DFT results

Q: What does SevenNet-l3i5 (machine-learned potential) give for potassium sodium gold sulfide (KNa2AuS2) [Pnnm, #58] (remark: doubtful: it relaxed to a cell whose proportions differ from the given one's by over 8%)?
A: The formation enthalpy is -0.91 eV/atom.

Task: estimate the r2SCAN result for Cd7S4Te3 [R3m, #160].
Answer: formation enthalpy -0.67 eV/atom

Q: What does PBEsol give for intermetallic RuPt2 [P-3m1, #164]?
A: The formation enthalpy is 0.02 eV/atom.

Task: estimate the r²SCAN+rVV10 result for Na2Li4AcScP4 [C2/m, #12] (remark: doubtful: it includes the strain energy of another functional's geometry).
Answer: formation enthalpy -0.97 eV/atom

Task: estimate the HSE06 result for zinc tin oxide (Zn2Sn3O8) [C2/m, #12].
Answer: formation enthalpy -1.54 eV/atom

Q: What does PBEsol give for Rb2PdCdHgCl8 [Cm]?
A: The formation enthalpy is -1.18 eV/atom.

Q: What does mBEEF give for MgSc2HfO6 [R3]?
A: The formation enthalpy is -3.64 eV/atom.

Q: What does r2SCAN give for In3GaN3Sb [Pm, #6]?
A: The formation enthalpy is 0.12 eV/atom.

Q: What does HSE06 give for CsRb4Cl5 [Immm]?
A: The formation enthalpy is -2.07 eV/atom.

Task: estimate the r2SCAN result for La3Zn2Ge [P4/mmm].
Answer: formation enthalpy -0.47 eV/atom

Task: estimate the PET-OMAD-S (machine-learned potential) result for TiRhPt [Imm2].
Answer: formation enthalpy -0.72 eV/atom

Task: estimate the PBEsol result for monoclinic Y2O3 [C2/m].
Answer: formation enthalpy -3.63 eV/atom
In experiments on Y2O3 (cubic, Ia-3), the formation enthalpy is -3.95 eV/atom (298 K).

Q: What does r²SCAN+rVV10 give for barium copper phosphide (Ba2Cu3P) [Pmm2, #25] (remark: doubtful: it includes the strain energy of another functional's geometry)?
A: The formation enthalpy is -0.38 eV/atom.

Task: estimate the r²SCAN+SOC result for KLiRbIrH6 [F-43m, #216].
Answer: formation enthalpy -0.34 eV/atom

Q: What does LDA give for intermetallic Zr2Cd [I4/mmm, #139]?
A: The formation enthalpy is -0.17 eV/atom.

Task: estimate the r2SCAN result for strontium calcium tin oxide (SrCaSn2O6) [Amm2, #38].
Answer: formation enthalpy -2.44 eV/atom

Task: estimate the vdW-DF3-opt1 result for intermetallic LaAuCu4 [F-43m, #216].
Answer: formation enthalpy -0.28 eV/atom

Task: estimate the mBEEF result for intermetallic NiAg4 [I4/m, #87].
Answer: formation enthalpy 0.17 eV/atom

Q: What does r2SCAN give for rubidium lithium oxide (RbLi2O3) [Imm2, #44]?
A: The formation enthalpy is -1.32 eV/atom.

Q: What does PET-MAD-S 1.6 (machine-learned potential) give for rubidium indium bismuth bromide (Rb2InBiBr6) [R3, #146]?
A: The formation enthalpy is -1.43 eV/atom.

Task: estimate the LDA result for Hf2CN [Pmmn].
Answer: formation enthalpy -1.69 eV/atom

Q: What does MS-B86bl give for titanium niobium tungsten nitride (TiNbWN3) [P-6, #174]?
A: The formation enthalpy is -0.95 eV/atom.

Task: estimate the r²SCAN+rVV10 result for intermetallic La2NiZn [Amm2, #38].
Answer: formation enthalpy -0.24 eV/atom

Q: What does PBEsol+D3(BJ) give for rubidium strontium cadmium chloride (Rb2SrCdCl6) [Fm-3m, #225]?
A: The formation enthalpy is -1.97 eV/atom.

Q: What does r2SCAN give for SnGeAs2 [I-42d, #122] (remark: doubtful: it relaxed to a cell whose proportions differ from the given one's by over 8%)?
A: The formation enthalpy is 0.16 eV/atom.

Q: What does PBEsol give for sodium aluminum iodide (Na2AlI3) [Immm, #71]?
A: The formation enthalpy is -0.96 eV/atom.

Q: What does r²SCAN+rVV10 give for Li2CoSnS4 [I-42m]?
A: The formation enthalpy is -0.96 eV/atom.

Task: estimate the LDA result for hafnium tungsten titanium oxide (HfW2TiO8) [Cmmm, #65].
Answer: formation enthalpy -2.91 eV/atom

Task: estimate the PBEsol+D3(BJ) result for CdAlAsSe [R3m].
Answer: formation enthalpy -0.42 eV/atom

Task: estimate the MACE-MPA-0+D3(BJ) (machine-learned potential) result for cesium potassium lead oxide (CsKPb2O3) [C2, #5].
Answer: formation enthalpy -1.40 eV/atom

Q: What does MACE-MPA-0 (machine-learned potential) give for PbSn3Te2Se2 [Cmmm, #65]?
A: The formation enthalpy is -0.37 eV/atom.

Task: estimate the WC result for Au2AgGa [I4/mmm].
Answer: formation enthalpy -0.11 eV/atom